Sc4CoZnGa2 (#166), Zn_Co× center, 32-atom cell, chemical potentials of the pure elements | PBEsol | defect formation energy: -0.28 eV
SnSi3C2Ge2 (#6), Sn_Si× center (site 5 of 6), 32-atom cell, chemical potentials of the pure elements | r2SCAN | defect formation energy: 1.04 eV
SrPd6In6 (C2/m), neutral In vacancy (site 1 of 3), 26-atom cell, from the pure elements | HSE06 (remark: doubtful: it includes the strain energy of another functional's geometry) | defect formation energy: 0.20 eV
ScAsTe (P4/nmm), neutral As-on-Sc antisite, 24-atom cell, from the pure elements | r2SCAN (remark: doubtful) | defect formation energy: 4.67 eV